DFT results

| compound | space group | functional | result | experimental value |
|---|---|---|---|---|
| FePaAsO5 | C2/c, no. 15 | r2SCAN+U shifted to the HSE06 gap | 589 nm refractive index for polarization 7° off the c-axis 2.09; RI at 589 nm (along b) 2.12; refractive index nearly perpendicular to (100) at a wavelength of 589 nm 2.17 | - |
| LiHgAs | Fddd, no. 70 | r2SCAN shifted to the HSE06 gap | a-axis refractive index at 589 nm 3.64; RI at 589 nm (along b) 3.80; n (E ∥ c, λ = 589 nm) 3.82 | - |
| RbAu3Se2 | P-3m1 | r2SCAN+rVV10 shifted to the HSE06 gap | RI at 589 nm (polarization ⊥ c) 3.07; n (E ∥ c, λ = 589 nm) 2.76 | - |
| Hg3ZrSe2Cl6 | P21/c, no. 14 | r2SCAN+rVV10 shifted to the HSE06 gap | refractive index nearly perpendicular to (100) at a wavelength of 589 nm 2.22; 589 nm refractive index for polarization 8° off the c-axis 2.34; RI at 589 nm (along b) 2.35 | - |
| Sr8V6O19 | C2 | r2SCAN+U shifted to the HSE06 gap | index of refraction at 589 nm along a principal axis tilted 45° from a 2.16; 589 nm refractive index for polarization 45° off the c-axis 2.85; RI at 589 nm (along b) 3.45 | - |
| Tl2MnI2Br2 | C2/m | r2SCAN+U+rVV10 shifted to the HSE06 gap | index of refraction at 589 nm along a principal axis tilted 20° from a 2.29; 589 nm refractive index for polarization 51° off the c-axis 2.36; RI at 589 nm (along b) 2.37 | - |
| CeTiF6 | Immm, no. 71 | r2SCAN+U shifted to the HSE06 gap | a-axis refractive index at 589 nm 1.44; RI at 589 nm (along b) 1.44; n (E ∥ c, λ = 589 nm) 1.45 | - |
| C9H22ClNO6 | P-1, no. 2 | r2SCAN+rVV10 shifted to the HSE06 gap | 589 nm refractive index for polarization 45° off the c-axis 1.59; n (λ = 589 nm, E along another direction 45° from c) 1.61; index of refraction at 40° to the b-axis for a wavelength of 589 nm 1.62 | - |
| MgMn4O8 | Imm2, no. 44 | r2SCAN+U shifted to the HSE06 gap | a-axis refractive index at 589 nm 2.46; RI at 589 nm (along b) 2.39; n (E ∥ c, λ = 589 nm) 2.29 | - |
| Fr3Ag3As2 | R-3m, no. 166 | r2SCAN+rVV10 shifted to the HSE06 gap | RI at 589 nm (polarization ⊥ c) 3.31; n (E ∥ c, λ = 589 nm) 3.21 | - |
| KLi3Th2Se6 | C2/m, no. 12 | r2SCAN+rVV10 shifted to the HSE06 gap | n (E ∥ c, λ = 589 nm) 2.45; RI at 589 nm (along b) 2.61; index of refraction for 589 nm light polarized perpendicular to the bc-plane 2.61 | - |
| Na3In3OsO8 | R-3m | r2SCAN shifted to the HSE06 gap | RI at 589 nm (polarization ⊥ c) 1.88; n (E ∥ c, λ = 589 nm) 1.87 | - |
| C8H18Cl4Si2 | P-1, no. 2 | r2SCAN+rVV10 shifted to the HSE06 gap | 589 nm refractive index for polarization 22° off the c-axis 1.67; index of refraction at 17° to the b-axis for a wavelength of 589 nm 1.68; refractive index nearly perpendicular to (100) at a wavelength of 589 nm 1.70 | - |
| Sr2CeNpN4 | P2/m, no. 10 | r2SCAN shifted to the HSE06 gap | index of refraction at 589 nm along a principal axis tilted 4° from a 2.19; index of refraction at 589 nm almost perpendicular to the ab-plane 2.44; RI at 589 nm (along b) 2.86 | - |
| HgGa4Sb4Te | R3m, no. 160 | r2SCAN+rVV10 shifted to the HSE06 gap | RI at 589 nm (polarization ⊥ c) 4.50; n (E ∥ c, λ = 589 nm) 5.04 | - |
| C2H10ClN2O2P | P21 | r2SCAN+rVV10 shifted to the HSE06 gap | RI at 589 nm (along b) 1.66; 589 nm refractive index for polarization 41° off the c-axis 1.68; index of refraction at 589 nm along a principal axis tilted 46° from a 1.68 | - |
| CaY2Te4 | P2/m | r2SCAN shifted to the HSE06 gap + SOC | 589 nm refractive index for polarization 30° off the c-axis 3.03; RI at 589 nm (along b) 3.28; index of refraction at 589 nm along a principal axis tilted 12° from a 3.45 | - |
| CsPbMoF6 | Imma, no. 74 | r2SCAN+U shifted to the HSE06 gap | a-axis refractive index at 589 nm 1.66; RI at 589 nm (along b) 1.69; n (E ∥ c, λ = 589 nm) 1.68 | - |
| Ho2CrO6 | C2/c | r2SCAN shifted to the HSE06 gap | RI at 589 nm (along b) 2.32; 589 nm refractive index for polarization 3° off the c-axis 2.33; refractive index nearly perpendicular to (100) at a wavelength of 589 nm 2.42 | - |
| BaSr2F8 | Cm, no. 8 | r2SCAN shifted to the HSE06 gap | index of refraction at 589 nm along a principal axis tilted 45° from a 1.49; RI at 589 nm (along b) 1.71; 589 nm refractive index for polarization 39° off the c-axis 1.75 | - |
| (NO2)TaF6 | Cmmm, no. 65 | r2SCAN+rVV10 shifted to the HSE06 gap | a-axis refractive index at 589 nm 1.48; RI at 589 nm (along b) 1.73; n (E ∥ c, λ = 589 nm) 1.50 | - |
| CsRbCuAs | Ama2 | r2SCAN+rVV10 shifted to the HSE06 gap | a-axis refractive index at 589 nm 3.39; RI at 589 nm (along b) 3.39; n (E ∥ c, λ = 589 nm) 2.65 | - |
| BaSrTiO4 | I4mm | r2SCAN shifted to the HSE06 gap | RI at 589 nm (polarization ⊥ c) 2.13; n (E ∥ c, λ = 589 nm) 2.18 | - |
| FrVOCl4 | C2, no. 5 | r2SCAN+U+rVV10 shifted to the HSE06 gap | RI at 589 nm (along b) 1.86; 589 nm refractive index for polarization 43° off the c-axis 2.06; index of refraction at 589 nm along a principal axis tilted 23° from a 2.14 | - |
| Zn2PaNpO8 | C2/m | r2SCAN shifted to the HSE06 gap | RI at 589 nm (along b) 2.18; a-axis refractive index at 589 nm 2.31; refractive index n for 589 nm light polarised normal to (001) 2.50 | - |
| C7H7BrN2O | P21, no. 4 | r2SCAN+rVV10 shifted to the HSE06 gap | a-axis refractive index at 589 nm 1.77; RI at 589 nm (along b) 1.81; refractive index n for 589 nm light polarised normal to (001) 1.93 | - |
| Ca6N3ICl2 | P-3m1 | r2SCAN shifted to the HSE06 gap | RI at 589 nm (polarization ⊥ c) 2.19; n (E ∥ c, λ = 589 nm) 2.21 | - |
| BaGa2UBr8 | P2/m, no. 10 | r2SCAN+U shifted to the HSE06 gap | 589 nm refractive index for polarization 40° off the c-axis 1.93; RI at 589 nm (along b) 1.96; index of refraction at 589 nm along a principal axis tilted 42° from a 2.04 | - |
| KY2MnO5 | Immm, no. 71 | r2SCAN+U shifted to the HSE06 gap | a-axis refractive index at 589 nm 2.03; RI at 589 nm (along b) 1.96; n (E ∥ c, λ = 589 nm) 2.04 | - |
| strontium hafnate | R-3c, no. 167 | r2SCAN shifted to the HSE06 gap | RI at 589 nm (polarization ⊥ c) 1.99; n (E ∥ c, λ = 589 nm) 1.97 | - |
| AuAlS2 | Cc | r2SCAN shifted to the HSE06 gap | RI at 589 nm (along b) 2.58; 589 nm refractive index for polarization 6° off the c-axis 2.64; refractive index nearly perpendicular to (100) at a wavelength of 589 nm 2.68 | - |
| MnS2 | C2/m | r2SCAN+rVV10 shifted to the HSE06 gap | RI at 589 nm (along b) 3.47; refractive index n for 589 nm light polarised normal to (001) 3.50; a-axis refractive index at 589 nm 4.59 | MnS2 (hauerite, Pa-3): refractive index = 2.69 (at 671 nm) |